Computed values

## monoclinic Al4Cr5Se12 (space group P2/m, #10)
r²SCAN+U+rVV10 results
shear modulus of elasticity: 20 GPa
Young modulus: 51 GPa

## trigonal CoNi2 (space group P-3m1, #164)
r2SCAN results
shear modulus of elasticity: 108 GPa
Young modulus: 279 GPa

## orthorhombic ordered Zr0.5Ti0.5Si2 (space group Amm2, #38)
r2SCAN results
shear modulus of elasticity: 107 GPa
Young modulus: 252 GPa

## Nd3Y4Pt3 (space group P63mc)
r2SCAN results
shear modulus of elasticity: 18 GPa
Young modulus: 49 GPa

## hexagonal HfTiNbSnB5 (space group P-6m2, #187)
r2SCAN results
shear modulus of elasticity: 150 GPa
Young modulus: 359 GPa

## monoclinic CaSc7Ta2C6Cl6 (space group C2/m, #12)
r2SCAN results
shear modulus of elasticity: 62 GPa
Young modulus: 151 GPa

## cubic Ba4Sb3 (space group I-43d, #220)
r²SCAN+rVV10 results
shear modulus of elasticity: 15 GPa
Young modulus: 39 GPa

## orthorhombic NaNdGa4Se8 (space group Fddd, #70)
r²SCAN+rVV10 results
shear modulus of elasticity: 24 GPa
Young modulus: 59 GPa

## Sc2CoAl3 (space group P63/mmc)
r2SCAN results
shear modulus of elasticity: 87 GPa
Young modulus: 207 GPa

## monoclinic Sm2LuMnO6 (space group P21/c, #14)
r²SCAN+U results
shear modulus of elasticity: 70 GPa
Young modulus: 180 GPa

## rhombohedral Dy2O3 (dysprosia) (space group R-3m, #166)
r2SCAN results
shear modulus of elasticity: 42 GPa
Young modulus: 116 GPa
experimental value: Dy2O3 (Ia-3): shear modulus 65 GPa (ceramic, 298 K, extrapolated to zero porosity), Young's modulus 170.5 GPa (ceramic, pore-free)

## Ta2AlC MAX phase
r2SCAN results
shear modulus of elasticity: 129 GPa
Young modulus: 321 GPa
experimental value: shear modulus 121 GPa (211 MAX phase), Young's modulus 292 GPa (211 MAX phase)